r2SCAN meta-GGA run on In₂BAl₂As₅ in R3m, no. 160 finished: volume = 23.3 Å³ per atom
DFT (PBEsol) run on SnSi₂ in P6/mmm, no. 191 (remark: doubtful: it relaxed to a cell whose proportions differ from the given one's by over 8%) finished: volume = 19.5 Å³ per atom